DFT results

Formula	Space group	System	Method	Remark	Result
Si	Fd-3m	cleavage through a sheet of As on Si sites in the (100) plane, 1.69 As per nm² or 1 per 4 primitive cells of the plane, neutral cell, cut between atomic planes 1.36 Å apart	r2SCAN+rVV10 on r2SCAN geometries	not checked against measurements	change in the relaxed work of separation per As atom (its segregation energy from the crystal to the new surface, negative if it embrittles) -1.63 eV; relative change in the relaxed work of separation (from the pure crystal's) -13.8 %; relaxed work of separation (both faces together) 2.76 J/m²
Rh (rhodium)	Fm-3m	cleavage fracture on a (111) plane decorated with As_Rh substitutional defects, arsenic sheet concentration 4.0/nm², equivalent to 1 in every 4 primitive planar cells, neutral supercell, split at an interlayer distance of 2.19 Å	r2SCAN+rVV10 on r2SCAN geometries	the same calculation in r2SCAN missed its lab check	change in the relaxed work of separation per As atom (its segregation energy from the crystal to the new surface, negative if it embrittles) -1.38 eV; relative change in the relaxed work of separation (from the pure crystal's) -16.6 %